Calculated properties

We ran r2SCAN meta-GGA on HgBeS₂ (space group I4̄2d) and found that its net spin moment is 0.00 Bohr magnetons per atom. When ordered CdSe₀.₇₅S₀.₂₅ (space group P4̄3m) is calculated with r²SCAN+rVV10, the enthalpy of formation is -0.74 eV/atom. When Sc₂Cr₂TiO₈ (space group C2/m) is calculated with r2SCAN meta-GGA, the largest local moment is 2.28 Bohr magnetons, the saturation magnetisation μ_0M_s is 0.00 T and the energy of the lowest non-ferromagnetic order relative to the ferromagnetic state is -45.3 meV per magnetic atom. When La₅Ag₃ (001) (space group I4/mcm) is calculated with r2SCAN meta-GGA, the surface energy is 0.81 J m⁻². We ran r2SCAN meta-GGA on the (0001) surface of Ca5Al2 (space group R-3m) and found that its surface energy is 0.49 J m⁻². We ran r²SCAN+U on Mn₇F₁₆ (112̄0) (space group R3̄) (remark: may be polar) and found that its surface energy is 0.56 J m⁻². We ran r2SCAN meta-GGA on β-gallium oxyhydroxide (001) (space group Pmn2₁) (remark: may be polar) and found that its surface energy is 0.94 J m⁻². We ran DD-RSH-CAM with spin-orbit coupling on Zn2In2O5 (space group R3m) and found that its calculated energy gap is 3.53 eV. In the lab, Zn2In2O5 (phase not stated) shows a band gap of 2.9 eV (3.6e+20 carriers per cm³).